mBEEF run on RuV₃ (space group Cmcm, orthorhombic) finished: formation energy from the elements = -0.37 eV atom⁻¹
HSE06 run on ScK₃Cl₆ (space group R3̄, rhombohedral), +2.4% uniaxial strain along [0001] finished: cell volume per atom = 31.6 Å3/atom